{"formula": "ordered Cd0.5Zn0.5S", "sg": "R3m, no. 160", "xc": "PET-MAD-S 1.6 (machine-learned potential)", "remark": "without LO-TO splitting", "ω_max(Γ) [1/cm]": 329}
{"formula": "Rh3YC", "sg": "Pm-3m, no. 221", "xc": "LDA", "volume per atom [Å3/atom]": 13.8}
{"formula": "CuCo2Nb", "sg": "P4/mmm, no. 123", "xc": "GGA-PBEsol", "formation enthalpy [eV atom⁻¹]": -0.03}
{"formula": "Nowotny–Juza CdLiN", "xc": "GGA-PBEsol", "volume per atom [Å3/atom]": 12.5}